First-principles data

DFT (PBEsol) gives Ag substituting for Rh in LaRhSn2 (R-3m) (1 in 8) a substitutional energy of 0.81 eV.